Simulation summary

When NH<sub>3</sub>-mediated water attack that cleaves the Si–C bond of Si(OH)<sub>3</sub>-CH<sub>3</sub> (a molecular model of a low-κ organosilicate) in aqueous solution (3 further explicit waters, etchant at 1 mol/L, associative path) is calculated with ωB97M-V/C-PCM//B3LYP-D4 (remark: this method missed its lab check; the change with temperature is unreliable), the log₁₀(k<sub>TST</sub>/s⁻¹) per bond (80 °C, [etchant] = 1 M) is -12.5. We ran LC-ωPBE-D3(BJ)/SMD//B3LYP-D4 on the aqueous-phase hydrolysis of the In-O linkage by water in the In(OH)<sub>2</sub>(H<sub>2</sub>O)-OIn(OH)<sub>2</sub>(H<sub>2</sub>O) cluster representing In<sub>2</sub>O<sub>3</sub> (3 further explicit waters, in pure water, hydrolysis) (remark: this method missed its lab check; the change with temperature is unreliable; the metal has fewer neighbors than in many solids, so may react far more easily than its film; the metal may hold too few waters; ωB97M-V's barriers on metals are below measured ones; forms with a further bridge, which can be much lower, were left out) and found that its log10 of the reaction rate per bond in 1/s from the Eyring equation for pure water at 80 °C is 6.9 and its log10 of the reaction rate per bond in 1/s from the Eyring equation for pure water at 160 °C is 7.9. We ran ωB97M-V/C-PCM//B3LYP-D4 on the cleavage of the Ge–H bond in the SiGe cluster model Ge(SiH<sub>3</sub>)<sub>2</sub>F–H by HF in aqueous solution (3 further explicit waters, etchant at 1 mol/L, associative path) (remark: this method missed its lab check; the change with temperature is unreliable; ωB97M-V's barriers for Ge and SiGe are far above those from measured etch rates) and found that its log₁₀(k<sub>TST</sub>/s⁻¹) per bond (80 °C, [etchant] = 1 M) is -7.7. When aqueous Si-N bond scission in Si(NH<sub>2</sub>)F<sub>2</sub>-NH<sub>2</sub> (a cluster representing silicon nitride) by HF in the presence of H<sub>3</sub>O⁺ (3 further explicit waters, etchant at 1 mol/L, its parts already together, associative path) is calculated with DLPNO-CCSD(T)/CBS//B3LYP-D4 plus ωB97M-V/SMD solvation (remark: this method missed its lab check; the change with temperature is unreliable; ωB97M-V's Si-N barriers are far below those from measured etch rates), the base-10 logarithm of the per-bond Eyring rate in s⁻¹ at 80 °C and a pre-associated etchant concentration of 1 mol L⁻¹ is 1.2.